Simulation summary

compound  symmetry  system  theory  remark  result
yttrium orthoaluminate  #148  -  TM  -  hole effective mass m_h* harmonically averaged over directions 1.738 m_e
Ba4SeTe3  Pmmm  at 3 GPa  HISS+SOC  -  calculated direct gap E_g,dir 2.146 eV
rubidium lithium sulfate  #216  -  PBEsol  without LO-TO splitting  highest phonon wavenumber at q = 0 (without LO–TO splitting) 1120 cm⁻¹
Ta2CO  P4/mmm  on the lattice of Zr2CO  MACE-MPA-0 (machine-learned potential)  -  min. optical phonon freq. at Γ (imag. as negative) 75.92 cm⁻¹
NaRhS2  P-3m1  +2% uniaxial strain along [11-20], other dimensions held  PBEsol  doubtful  low-frequency dielectric constant 14
MoPt2  #71  [010] axis strained uniaxially by -1%  OFR2  -  average DOS within approximately ±0.2 eV of the Fermi level 0.618 states/eV per atom; ⟨v_F⟩ 5.236 10⁵ m/s; E_strained − E_unstrained 1.307 meV/atom; longitudinal stress in uniaxial tension (+) or compression (−) -2.716 GPa
gallium(III) nitride  #136  -  RPA@r²SCAN  -  total energy per atom referenced to the wurtzite (B4) structure 59.98 meV/atom
Pb4GeS3Se2  #107  keeping the Pb4SnS3Se2 lattice  HSE06  -  calculated bandgap 1.0 eV
stannite Cu2CdSnTe4  -  [001] axis strained uniaxially by -0.8%  PBEsol  -  V/N 29 Å3/atom
InO  I4/mmm  -  r²SCAN  -  min. optical phonon freq. at Γ (imag. as negative) 135.5 cm⁻¹
Pt2CuAu  #139  -  PET-OMAD-S (machine-learned potential)  -  Hill shear modulus 46.95 GPa; VRH-averaged elastic modulus E 131.3 GPa; C11 253.0 GPa; C12 218.0 GPa; C13 185.6 GPa; C33 262.7 GPa
MgZr3N  #47  (100) in-plane biaxial strain of -3.6%  PBEsol  -  V/N 18 Å3/atom